According to HSE06, an arsenic-for-niobium substitution (AsNb) in Cu3Nb2O8 in P-1 (1-in-4 replacement) (remark: not the ground state) has a net μ_spin per cell of 6 μ_B and a maximum site-projected spin moment of 0.760 μ_B.
At the PBEsol level, an yttrium-for-scandium substitution (YSc) in K3ScCl6 in R-3 (1-in-4 replacement) shows an energy of substitution of -0.62 eV.
According to PBEsol0, a neutral vacant cobalt site (VCo) in cobalt indate in Fd-3m (supercell of 28 atoms) has a calculated HOMO-LUMO energy gap ΔEHL of 0.000 eV, a net μ_spin per cell of 11 μ_B and a maximum site-projected spin moment of 3.047 μ_B.
According to r²SCAN, neutral antisite iron on the antimony sublattice (FeSb) in Ti2FeCoSb2 in P-4m2 (24 atoms per supercell, pure elements as reference) (remark: doubtful) has an E_form of 3.06 eV.
According to PBEsol, the neutral oxygen interstitial (O(i)) in Ta4Al2CN in P-3m1 (32 atoms per supercell, pure elements as reference) has an E_form of -2.39 eV.
At the PET-OMat-S (machine-learned potential) level, BaAg2VS4 in I222 shows a B0 of 38 GPa.
According to PBEsol, a tantalum-for-copper substitution (TaCu) in Cu2CdSiS4 in Pmn21 (1-in-8 replacement) (remark: doubtful: the moment doesn't fit the electron count, so bands are partly filled on this k-mesh) has a net μ_spin per cell of 1.778 μ_B and a maximum site-projected spin moment of 0.605 μ_B.
At the PBEsol level, Cr5Al in Cmmm (remark: doubtful) shows a B0 of 177 GPa.
At the GFN1-xTB (tight binding) level, a neutral vacant selenium site (VSe) in W2S3Se in P3m1 (supercell of 24 atoms) (remark: doubtful: it relaxed to a cell whose proportions differ from the given one's by over 8%) shows a calculated widest DOS gap near the Fermi level EF of 0.315 eV and a calculated HOMO-LUMO energy gap ΔEHL of 0.315 eV.
At the HSE06 level, a (001) thin film of MoCo2 (approximately 8 Å in thickness, {0001}-oriented in the parent hexagonal frame, ruthenium in place of the outermost cobalt) shows a calculated energy band gap of 0.00 eV.
According to PBEsol, Mn2Pt6Ni in Fmmm (remark: not the ground state) has a softest optical mode frequency at q = 0 (negative if unstable) of 94.92 cm^-1.
According to r2SCAN+D3(BJ), an arsenic-for-nitrogen substitution (AsN) in AgH4WNS4 in I-4 (1-in-4 replacement) has a ⟨d⟩ from the doped site to its 4 NNs of 1.488 Å and a relative change in volume per atom of 2.205 %.
According to HISS, S substituting for Se (3-fold site) in a sheet of Bi2Sb2Se3Te3 (1 in 6) (remark: doubtful) has a conduction band minimum below the vacuum level of 4.98 eV.
At the r2SCAN+SOC level, BaSrAg2Te2F2 in P4mm shows a calculated widest DOS gap near the Fermi level EF of 1.716 eV and a calculated HOMO-LUMO energy gap ΔEHL of 1.716 eV.
According to r2SCAN+D3(BJ)+SOC, a (11-20) slab of YPt2Al in R-3m (6.5 Å slab) has a density of states N(E) averaged over approximately EF ± 0.2 eV of 0.486 states/eV per atom.
At the HSE06 level, a neutral Co vacancy in a sheet of AgCoCl3 (20-atom cell) (remark: not the ground state; doubtful) shows a conduction band minimum below the vacuum level of 7.19 eV.